Simulation summary

compound	case	theory	remark	result
reaction Mo(PhEt)* → Mo* + PhEt* on Mo(321)	PhEt: ethylbenzene	r2SCAN+rVV10//rev-vdW-DF2	this method puts whole depositions too far uphill	reaction energy relative to isolated adsorbed species, without coadsorbate interactions 0.19 eV
amorphous SiO2 with 4.1 OH per nm²	reaction O-H* + Ti(NMe2)4 → O-Ti(NMe2)3* + HNMe2 (Ti(NMe2)4 = tetrakis(dimethylamido)titanium), 1.45 nm² cell	ωB97M-V//r2SCAN+rVV10	not checked against measurements; one patch of a glass that a learned potential made; the slab has a lower form	reaction energy to the adsorbed products, relative to the separated reactants -1.52 eV; overall energy change of reaction from isolated reactants to isolated products -1.43 eV; desorption energy of the gaseous by-product 0.09 eV